| compound | space group | system | theory | remark | result |
|---|---|---|---|---|---|
| gas-phase reaction RhCp(CO)(SMe2) → RhCp(SMe2) + CO | - | - | ωB97M-V//PBE0-D3(BJ) | not checked against measurements; unsure, as CCSD(T) disagrees; a ground state's spin is unsure | ΔH_diss(298 K) of the bond 211.8 kJ/mol; ΔG_rxn at 298 K and 1 bar 158 kJ/mol; ΔG_rxn at 500 K and 1 bar 120 kJ/mol; ΔG_rxn at 700 K and 1 bar 83 kJ/mol |
| amorphous Al2O3 with 7.2 OH/nm² | - | reaction O-H* + MoOCl4 → O-MoOCl3* + HCl at a full inhibitor layer of acetylacetone (enol) (bound by Hacac + OH* → C5H7O2* + H2O; 3.6 per nm²), at a gas pressure of 10 Pa, in a 1.11 nm² simulation cell | transition-state theory on r²SCAN+rVV10 | not checked against measurements; a product has no bond to the surface, and might desorb; from a constrained structure, not a true saddle; one patch of a glass that a learned potential made; the slab has a lower form; with estimated vibrations | log10 of the backward rate constant (s⁻¹) at 400 °C 10.8 |
| the gas-phase dissociative ionization e⁻ + MoCl2(NH2) → MoCl(NH2)⁺ + Cl + 2 e⁻ | - | - | ωB97M-V//ωB97X-D3(BJ) | not checked against measurements | 0 K thermochemical limit for the reaction 11.88 eV |
| titanium trialuminide (Al3Ti) | I4/mmm, no. 139 | (213) slab, outer planes as cut: Al/Al/Ti/Al at depths of 0.0/0.4/0.7/1.1 Å, axes: 3.8 × 3.8 × 8.6 Å | RPBE//rev-vdW-DF2 | not checked against measurements | electron work function 3.91 eV |
| Nb-substituted 2H-WSe2 (P63/mmc, 2% of W replaced, N_Nb = 3.2×10²⁰ cm⁻³) | - | bulk layered compound, periodic impurities in the neutral charge state, lattice vectors from r2SCAN+rVV10 before doping, SOC off | r²SCAN on r²SCAN+rVV10 geometries | the same calculation in HSE06 missed its lab check | calculated doping-induced change in the separation of the host-like conduction and valence band edges -0.023 eV |
| amorphous HfO2 with 6.7 OH/nm² | - | reaction [C5H7O2]* + HfCp2Me2 → Me* + [C5H7O2]Hf(C5H5)2Me* (HfCp2Me2 = bis(cyclopentadienyl)dimethylhafnium) at a full inhibitor layer of acetylacetone (enol) (bound by Hacac + OH* → C5H7O2* + H2O; 3.3 per nm²), less one molecule per cell,, at a gas pressure of 10 Pa, in a 1.19 nm² simulation cell | transition-state theory on optB88-vdW//r²SCAN+rVV10 | not checked against measurements; an unconfirmed saddle; one patch of a glass that a learned potential made; with estimated vibrations | activation energy for reaction out of the adsorbed state from the Arrhenius equation at 250 °C 1.41 eV; lg(k/s⁻¹) for the reaction starting from the adsorbed state, 250 °C -2.3; log10 of the site-normalised forward rate (s⁻¹) at 250 °C, reverse step neglected -9.3 |
| I⁻ production by DEA to gas-phase MnI(CO) with Mn(CO) as the neutral fragment | - | - | ωB97M-V//ωB97X-D3(BJ) | not checked against measurements; a ligand is only loosely held, with no true bond | 0 K thermochemical limit for the reaction -0.32 eV |
| α-cristobalite SiO2(101) surface with 4.9 single silanol groups per nm² | - | O atom (in C3H7O2Si; bonded to C; accepting 2 H bonds from O) of the adsorbed product of the step O-SiMe2(NMe2)* + HCOOH → O-SiMe2(O2CH)* + HNMe2 (earlier: SiMe2(NMe2)2 binds at O-H and loses NMe2 as HNMe2), adsorbed at a surface density of 0.61 × 10¹⁴ per cm² | PBEsol ΔSCF on r²SCAN+rVV10 geometries | its lab check passed, but had no case like this; the product may have lower forms | O 1s XPS binding energy referred to the vacuum level of the surface before adsorption and calibrated to a single measured peak 538.87 eV; O 1s binding energy shift relative to the substrate peak 0.93 eV |